DFT results

crystal  symmetry  system  functional  remark  result
Zr2AlSi2  No. 71  -  PET-OMAD-S (machine-learned potential)  -  min. optical phonon freq. at Γ (imag. as negative) 127.5 cm^-1
GaBN2  P3m1  (11-20) surface, 4.3 Å film  DFT (PBEsol)  -  E_vac − E_CBM 3.8 eV
Sr4Pt2Cd6Al5Ga3  No. 42  -  WC  -  calculated electronic band gap 0.0 eV
Ta2Ti4SnPb  C2  -  HSE06 hybrid DFT  -  DOS within ~0.4 eV of EF 0.939 states/eV per atom
TiAl5  No. 12  substitutional Ge impurity at the Al site (site 1 of 3), substituted fraction x = 1/30  BEEF-vdW  doubtful: it includes the strain energy of another functional's geometry  ΔE_sub 0.2 eV
Sc3Zn2Ga  P4/mmm  (110) surface, 4.7 Å film  vdW-DF3-opt1  doubtful: it includes the strain energy of another functional's geometry  specific surface energy 1.5 J m-2
fluorite PuO2  -  neutral missing O atom, cell size N_atoms = 24  DFT (PBEsol)  -  total spin moment per cell 34 μB; max. atomic spin moment ms 3.842 μB
NaSO2Br  No. 11  neutral missing Na atom, 30 atoms per supercell, pure elements as reference  r2SCAN meta-GGA  doubtful: it includes the strain energy of another functional's geometry  defect formation enthalpy ΔHf 4.6 eV
FrRbK2Br2Cl2  P2/m  -  r2SCAN meta-GGA  -  bulk modulus B 15 GPa
(010)-oriented Ca2CoTeO6 surface  No. 14  5.6 Å thick film  WC  -  max. atomic spin moment ms 2.417 μB
Hf2Zr5C7  No. 166  neutral missing C atom (site 3 of 4), 42 atoms per supercell, pure elements as reference  r2SCAN meta-GGA  -  defect formation enthalpy ΔHf 1.2 eV
Cu2HfS2Se  P-1  As substituting for Se, 1 in 4  r2SCAN meta-GGA  -  lattice parameter a 3.758 Å; b-axis length 6.703 Å; lattice constant c 9.639 Å; mean distance between the dopant and its 6 nearest neighbours 2.624 Å; relative change in mean atomic volume -0.900 %
Pb3Sn3S2Se4  P-3m1  (10-10) surface, 7.3 Å film  r2SCAN+rVV10  -  ionization potential 5.1 eV
(10-10)-oriented Co3Pd surface  No. 194  8.9 Å thick film  DFT (PBEsol)  -  net spin moment 1.4 Bohr magnetons per atom
(10-11)-oriented YNi6Ge6 surface  No. 191  11.5 Å thick film  DFT (PBEsol)  -  E_vac − EF 4.7 eV
TiNb2Mo  No. 225  substitutional W impurity at the Nb site, substituted fraction x = 1/32  r2SCAN+rVV10  -  ΔE_sub 0.0 eV